DFT results

formula  symmetry  system  functional  remark  E<sub>surf</sub> [J/m2]
Rh<sub>2</sub>Ga<sub>9</sub>  I4/m, no. 87  (211) slab  r2SCAN meta-GGA  perhaps lowered by a distortion  0.53
Hf<sub>2</sub>TaPt<sub>6</sub>  P4/mmm, no. 123  (100) slab  r2SCAN meta-GGA  -  2.34